Calculated properties

ordered Mg0.4Cd0.6Se0.4S0.6 (Cm) was studied in WC (remark: doubtful: it includes the strain energy of another functional's geometry), where its enthalpy of mixing ΔH_mix from the Cm end members Mg2Cd3Se5 and Mg2Cd3S5 equals 3.257 meV atom⁻¹.